| formula | system | theory | remark | result |
|---|---|---|---|---|
| hydrogen-terminated Si(001)-2×1 surface with SB steps in the rebonded configuration | reaction SiHCl(g) + H* → SiH2Cl* (insertion in a surface bond) at a surface Si atom that is rebonded to a step, 4.73 nm² cell | r²SCAN+rVV10 | other bonds change too; the product isn't quite the equation's | ZPE(product) − ZPE(separated reactants) 0.06 eV |
| Si0.5Ge0.5(100)-(2×1), with one H on each dimer atom | etch step (*Ge)2(*SiH)GeH + I(g) → (*Ge)2(*SiH)Ge• + HI(g) (I• taking H), 1.22 nm² cell | r²SCAN+rVV10 | one random arrangement of the alloy; without the halogen atom's spin-orbit coupling | zero-point energy correction to the reaction energy, from separated reactants to separated products -0.06 eV |